Simulation summary

rev-vdW-DF2 run on amorphous SiO2 with 4.1 OH per nm², band of the bend of OH bonded to Si (mixed with the rock of CH3 bonded to C; rock of CH2 bonded to C and N; the higher in wavenumber of 2 such; 2 modes per cell) at the reacting site after the step O-H* + SiMe3(NEt2) → O-SiMe2(NEt2)* + CH4, 1.5 nm² cell (remark: not checked against measurements; one small patch, and a learned potential made the glass; the product may have lower forms) finished: out-of-plane IR intensity per cell = 31 km/mol